WC predicts that Hf2 In1 Nb2 Pd1 (Pm, monoclinic) (remark: doubtful: the cell and its end members may not have kept one structure) has a ΔE_mix vs. Cmmm Nb₄PdIn and Cmmm Hf₄PdIn of 50.13 meV/atom.